Simulation summary

According to DFT (PBE), a Si atom occupying an Al lattice site (Si(Al)) (4-fold site) in Al2NP (No. 160) (1 in 26) has a unit-cell edge length a of 3.476 Å, a c of 17.44 Å, an average distance from the dopant site to its nearest neighbor of 1.807 Å and a volume change per atom of -0.612 %.